Simulation summary

Crystal & System & Functional & Near-Fermi-level density of states (DOS, window half-width ≈ 0.2 eV) [states/eV per atom] \\
\hline
Ti2TaBi & (110) film, about 12 Å thick, with Sb for the outermost Bi & HSE12s & 0.584 \\